[r²SCAN] MnCo7 in Fm-3m, #225: bulk modulus = 192 GPa
[r²SCAN] ordered Hf3Sn0.125Si1.875 in Imm2, #44: bulk modulus = 148 GPa